DFT results

Q: What does r2SCAN+rVV10 give for the reaction Zn-O + CH3OH → Zn-OCH3 + H-O of one molecule with one Zn-O bond in Zn2SiO4 (amorphous) (one bond picked for a low TS: Zn–O = 1.94 Å, attacked Zn CN 4 (O), leaving O with 1 Si and 2 Zn, angles to bond 91° and 164°, in the product) (remark: a learned potential made the glass; other bonds change too; the attacked bond doesn't fully break)?
A: The Bader charge of the attacked Zn is 1.39 e, the Bader charge of the leaving O is -1.49 e, the Bader charge of the molecule's O is -1.20 e and the Bader charge of the transferred H is 0.66 e.